Computed values

a-InGaZnO4 obtained at a quenching rate of 270 K ps⁻¹, O atom (neighbours Ga at 1.78 Å (which has 3 O), Ga at 1.90 Å (4 O), In at 2.26 Å (5 O); 2.83 Å from the defect) at an O vacancy (charge +2; the missing O was bonded to 1 In, 1 Ga and 2 Zn; nearest metals In at 2.2 Å, Ga at 2.4 Å, Zn at 2.4 Å, Zn at 2.5 Å and In at 3.6 Å) by r2SCAN (remark: such values missed their lab check; a learned potential made the glass) -> quadrupole coupling C_Q of ¹⁷O 6.65 MHz, field-gradient asymmetry η 0.64